aqueous cleavage of the Si-O bond of Si(CH3)3-OSi(OH)3 (a cluster model of a silylated oxide or low-k film) by F⁻ with NH4⁺, associative reaction path, 1 M etchant as a preformed complex, 3 added explicit waters
functional: PBE0-D3(BJ)/SMD//B3LYP-D4
remark: this method missed its lab check
ΔGRC relative to isolated reactants (T = 25 °C): 7.2 kJ/mol
free energy of the Si–F bond-forming transition state TS1 relative to the isolated reactants at 25 °C: 84.2 kJ/mol
relative Gibbs energy of the intermediate adduct (25 °C, separated reactants taken as zero): 81.6 kJ/mol
G(TS2) − G(separated reactants) for the Si–O bond-breaking step at 25 °C: 90.5 kJ/mol
ΔG of the product complex vs. separated reactants (25 °C): 36.7 kJ/mol

gas-phase dissociative electron attachment e⁻ + PEt → P⁻ + C2H5
functional: r2SCAN-D4//ωB97X-D3(BJ)
remark: not checked against measurements
thermochemical threshold at 0 K: 1.75 eV

SiO2/Ge(001), Si atom (bonded to 4 O at 1.61 to 1.63 Å; 4.7 Å into the amorphous SiO2 from the interface) in a stack
functional: HSE06 ΔSCF
remark: atoms' shifts narrowly missed their lab check; one small model of the interface; the frozen core made Si's shifts 12% too large in test molecules
Si 2p core-electron binding energy shift (ΔCEBE), with the a-SiO2 interior average set to zero: 0.24 eV

pristine (110) facet of W, ordered monolayer of the thiol C8H18S (R-SH → RS* + ½ H2, R = octyl)
functional: rev-vdW-DF2
remark: not checked against measurements; a small difference, which magnifies errors
differential reaction energy per molecule from 3.54 to 4.04 molecules/nm² (negative = favorable): -3.1 eV
differential reaction energy per molecule from 4.04 to 4.72 molecules/nm² (negative = favorable): -2.8 eV